Computed values

Formula, System, Theory, Remark, Result
interstitial B beneath the Si-terminated C49-TiSi2(021) surface, "axes a < c < b, 1.2 B atoms/nm², most stable site 2.37 to 4.73 Å deep", RPBE on rescaled rev-vdW-DF2 geometries, the same calculation in rev-vdW-DF2 missed its lab check on pure metals; the real surface would probably be partly covered by its own adatoms; a host atom moved far off its site, absorption energy of B relative to BH3(g) − 3/2 H2(g) (negative = exothermic) 0.47 eV; energy relative to adsorbed B 1.01 eV
Si-terminated MnP-type RhSi(011) slab with C in a subsurface interstitial position, "b < a < c setting, C coverage 1.3 nm⁻², lowest-energy site ≤ 2.15 Å deep", rev-vdW-DF2, this method missed its lab check on pure metals, carbon absorption energy from CH4 gas with release of 2 H2 to the gas phase (positive = endothermic) 3.85 eV; energy relative to adsorbed C 1.02 eV
subsurface interstitial Si under the ferromagnetic Ni(100) surface, "1.8 Si atoms/nm², most stable site 2.15 to 4.3 Å deep", rev-vdW-DF2, "this method missed its lab check on pure metals; metastable, as a structure with a displaced host atom lies over 1 eV lower", "absorption energy (Si taken from solid Si, negative if exothermic) 1.95 eV; energy relative to adsorbed Si 3.20 eV"
subsurface interstitial F under the ferromagnetic Co(0001) surface, "2.1 F atoms/nm², most stable site up to 2.15 Å deep", rev-vdW-DF2, this method missed its lab check on pure metals, "ΔE_abs = E(host + F) + ½ E(H2, gas) − E(host) − E(HF, gas) 3.68 eV; energy relative to adsorbed F 4.30 eV"
subsurface interstitial O under the Mo/Si-terminated tetragonal MoSi2(110) surface, "1.9 O atoms/nm², most stable site up to 2.15 Å deep", RPBE on rescaled rev-vdW-DF2 geometries, the same calculation in rev-vdW-DF2 missed its lab check on pure metals; a host atom moved far off its site, O absorption energy relative to H2O(g) − H2(g) (negative if exothermic) 1.80 eV; energy relative to adsorbed O 2.45 eV
subsurface interstitial B under the Ir(100) surface, "1.7 B atoms/nm², most stable site up to 2.15 Å deep", BEEF-vdW on rescaled rev-vdW-DF2 geometries, "the same calculation in rev-vdW-DF2 missed its lab check on pure metals; the real surface reconstructs, unlike this one; a host atom moved far off its site", absorption energy of B relative to BH3(g) − 3/2 H2(g) (negative = exothermic) -0.44 eV; energy relative to adsorbed B 1.78 eV
P at a subsurface interstitial site of Si-terminated NbSi2(10-12), "1.0 phosphorus atoms per nm², in the most stable of the sites lying 2.15 to 4.3 Å under the surface", BEEF-vdW on rescaled rev-vdW-DF2 geometries, "the same calculation in rev-vdW-DF2 missed its lab check on pure metals; metastable, as a structure with a displaced host atom lies over 1 eV lower", absorption energy of P relative to PH3(g) − 3/2 H2(g) (negative = exothermic) 2.46 eV; energy relative to adsorbed P 3.84 eV
subsurface interstitial Cl under the TiN(100) surface, "1.4 Cl atoms/nm², most stable site 2.15 to 4.3 Å deep", rev-vdW-DF2, this method missed its lab check on pure metals, "ΔE_abs = E(host + Cl) + ½ E(H2, gas) − E(host) − E(HCl, gas) 10.30 eV; energy relative to adsorbed Cl 11.87 eV"
Cu(110) with subsurface interstitial B, "1.8 × 10¹⁴ B atoms/cm², most stable position down to a depth of 2.15 Å", r2SCAN+rVV10 on rescaled rev-vdW-DF2 geometries, the same calculation in rev-vdW-DF2 missed its lab check on pure metals; a host atom moved far off its site, absorption energy of B relative to BH3(g) − 3/2 H2(g) (negative = exothermic) 0.12 eV; energy relative to adsorbed B 0.09 eV
Rh(110) with subsurface interstitial H, "1.6 hydrogen atoms per nm², in the most stable of the sites lying 2.15 to 4.3 Å under the surface", rev-vdW-DF2, -, hydrogen absorption energy E_abs referenced to gas-phase 1/2 H2 (negative values are exothermic) 0.36 eV
F at a subsurface interstitial site of Al-terminated NiAl(100), "1.5 × 10¹⁴ F atoms/cm², most stable position down to a depth of 2.15 Å", rev-vdW-DF2, this method missed its lab check on pure metals; the clean slab may be magnetic, "ΔE_abs = E(host + F) + ½ E(H2, gas) − E(host) − E(HF, gas) 1.66 eV"
H incorporated interstitially just under the mixed Al–Ru termination of RuAl(110), "1.3 hydrogen atoms per nm², in the most stable of the sites lying 2.15 to 4.3 Å under the surface", BEEF-vdW on rescaled rev-vdW-DF2 geometries, the same calculation in rev-vdW-DF2 missed its lab check on pure metals, hydrogen absorption energy E_abs referenced to gas-phase 1/2 H2 (negative values are exothermic) 0.56 eV; energy relative to adsorbed H 1.05 eV
P at a subsurface interstitial site of Si-terminated PtSi(011), "b < a < c setting, P coverage 1.3 nm⁻², lowest-energy site ≤ 2.37 Å deep", BEEF-vdW on rescaled rev-vdW-DF2 geometries, "the same calculation in rev-vdW-DF2 missed its lab check on pure metals; metastable, as a structure with a displaced host atom lies over 1 eV lower", absorption energy of P relative to PH3(g) − 3/2 H2(g) (negative = exothermic) 2.28 eV; energy relative to adsorbed P 2.51 eV